Simulation summary

TiTaMoIr [#216] by PET-OMat-S (machine-learned potential) -> bulk elastic modulus 225 GPa
tetragonal GaAsS₄ [I4̄], on the lattice of InAsS4 by r²SCAN -> bulk elastic modulus 15 GPa
Ni<sub>2</sub>Mn [#164] by MEAM (force field) (remark: not the ground state; doubtful) -> bulk elastic modulus 174 GPa
Fe<sub>2</sub>PtAu<sub>3</sub>Ir<sub>2</sub> [#47] by MACE-MPA-0 (machine-learned potential) -> bulk elastic modulus 196 GPa
PbBi<sub>2</sub>ZrO<sub>6</sub> [#146] by MACE-MPA-0+D3(BJ) (machine-learned potential) -> bulk elastic modulus 75 GPa
VCu<sub>3</sub> [#194], in the VPd<sub>3</sub> lattice by MACE-MPA-0 (machine-learned potential) -> bulk elastic modulus 51 GPa
Ca<sub>3</sub>Cu<sub>2</sub>Zn<sub>2</sub>P<sub>4</sub> [#164] by PET-OMAD-S (machine-learned potential) -> bulk elastic modulus 75 GPa
Al<sub>2</sub>Fe<sub>3</sub>Ge [#166] by PET-OMat-S (machine-learned potential) (remark: not the ground state) -> bulk elastic modulus 134 GPa
TiIrCu<sub>4</sub> [#216] by HSE06 -> bulk elastic modulus 185 GPa
AgAu<sub>3</sub>Al<sub>4</sub>O<sub>8</sub> [#166] by SevenNet-0 (machine-learned potential) -> bulk elastic modulus 168 GPa
NbZrW<sub>2</sub>C<sub>4</sub> [#74], Imma chemical order, 62% hetero-pairs by MACE-MPA-0 (machine-learned potential) -> bulk elastic modulus 353 GPa
Mn<sub>5</sub>P<sub>3</sub> [#140] by r²SCAN -> bulk elastic modulus 137 GPa